First-principles data

Q: What does revPBE give for Pd<sub>3</sub>Nb<sub>2</sub>Se<sub>8</sub> [Pbam]?
A: The theoretical smallest direct gap is 0.598 eV.